{"compound": "quartz (silicon dioxide)", "space_group": "P3221", "system": "As-Ga pair (AsSi–GaSi), charge +1, spin 1/2, about C1 symmetry, nucleus: O with 1 Si at 1.60 Å and 1 Ga at 1.75 Å, 3.01 Å from the atom with the most spin", "method": "r2SCAN on HSE06 geometries", "remark": "HSE06, which gave the structure, may spread the hole too far; in a test radical the isotropic part was over 25% off the all-electron value", "¹⁷O hyperfine coupling (A_xx + A_yy + A_zz)/3 [MHz]": -3.29, "A_dip(¹⁷O) (A∥ = A_iso + 2A_dip) [MHz]": -8.54}
{"compound": "hexagonal TaSi2 (tantalum disilicide)", "space_group": "P6222", "system": "solute Sb atoms, Δμ_i ≤ 0 and vacancy E_f ≥ 0 as the only bounds on the rich limits, no limits from other compounds", "method": "RPBE on r2SCAN geometries", "remark": "not checked against measurements", "equilibrium activation energy for diffusion by the interstitial mechanism, relative to its most stable site (Ta-rich limit) [eV]": 6.77, "equilibrium activation energy for diffusion by the interstitial mechanism, relative to its most stable site (Si-rich limit) [eV]": 6.11}
{"compound": "Ru(0001) with a quarter monolayer of atomic oxygen adsorbed at hcp hollows in a (2×2) arrangement", "system": "C atom (bonded to 3 H and N; one of 4 alike) of intact adsorbed Mo(NtBu)2(NMe2)2, adsorbed at a surface density of 0.57 × 10¹⁴ per cm²", "method": "r2SCAN ΔSCF on r2SCAN+rVV10 geometries", "remark": "its lab check passed, but had no case like this", "E_B(C 1s) (E_F = 0, calibrated to one experimental line) [eV]": 284.73}
{"compound": "SiHCl2 adsorbed on Si-terminated CoSi2(111) precovered with 2.7 Me-amd per nm²", "system": "1.49 nm² cell, Me-amd: N,N'-dimethylacetamidinate", "method": "rev-vdW-DF2", "remark": "this method missed its lab check on clean surfaces; the layer has a lower arrangement that the search missed", "energy of formation from HCl(g), SiH4(g) and H2(g) [eV]": -2.70}
{"compound": "clean GaSb(110)", "system": "etch step XeF2(g) → 2 F (each on 1 Ga) + Xe (near the surface, with no covalent bond to it) (XeF2 breaking its Xe-F bond), cell area 1.58 nm²", "method": "r2SCAN+rVV10", "remark": "not checked against measurements; no saddle was found", "energy barrier measured from the path's initial state [eV]": 0.00}
{"compound": "amorphous InGaZnO4 quenched at 3 K/ps", "system": "Zn atom (neighbours O at 1.92, 1.99, 2.04 and 2.16 Å; nearest metal In at 2.80 Å), quenched sample no. 6, free of defects", "method": "LAK ΔSCF on r2SCAN geometries", "remark": "not checked against measurements; a learned potential made the glass", "Zn 2p core-level binding energy shift relative to the Zn average in the defect-free film [eV]": 0.24}
{"compound": "rutile MgF2", "space_group": "P42/mnm", "system": "Mn on Mg's site", "method": "DD-RSH-CAM", "remark": "less sure for a partly filled d or f shell; a charge may not be stable; the carriers may be the host's own; the host's gap may be too wide; this method missed its lab check", "trap level E_t − E_v (3+/2+) [eV]": 3.04, "trap depth E_c − E_t (3+/2+) [eV]": 11.18}
{"compound": "an O vacancy near the interface of GeO2 on Ge(001)", "system": "1.9 Å into the amorphous GeO2 from interface 1, total charge 0, reaction: Ge-Ge + HF → Ge-F + H-Ge", "method": "HSE06", "remark": "one path at one site in one model; not checked against measurements", "energy of the reaction-path starting point relative to the neutral site and HF at infinite separation [eV]": -0.13, "energy at the top of the minimum-energy path relative to the unreacted neutral site and isolated HF [eV]": 1.75}